DFT results

Within RPBE//rev-vdW-DF2, Mo(CH3NCH2)(N(CH3)2)3 adsorbed on Mo/Si-terminated tetragonal MoSi2(110) (remark: the same calculation in rev-vdW-DF2 missed its lab check) is found to have an energy of formation from Mo(s), CH4(g), NH3(g) and H2(g) of 10.51 eV. Within rev-vdW-DF2, cyclo[CH2CH2CHCHCH]* on Al/Ru-terminated RuAl(110) (remark: this method missed its lab check) is found to have a formation energy w.r.t. CH4(g) + H2(g) of 3.75 eV. Within HSE06, interstitial O near the interface of amorphous Al2O3 on β-Ga2O3(-201) (4.2 Å into the β-Ga2O3 from interface 1, bonded to 2 O at charge +2, bonded to 3 Ga at charge -2, Fermi level at the VBM of β-Ga2O3, against O2 molecules) (remark: one site in one model; not checked against measurements) is found to have an E^f (q = +2) of 0.16 eV, an E^f (q = 0) of 2.30 eV and an E^f (q = -1) of 5.79 eV. an interface-adjacent H interstitial at the coherent In0.5Ga0.5P/GaAs(001) heterointerface (0.4 Å into the GaAs from interface 1, bonded to 1 P at charge +1, bonded to 1 Ga at charge -1, Fermi level at the VBM of GaAs, against H2 molecules) was studied in HSE06 (remark: one site in one model; its depth differs with its charge; not checked against measurements), where its E^f (q = -1) equals 2.30 eV.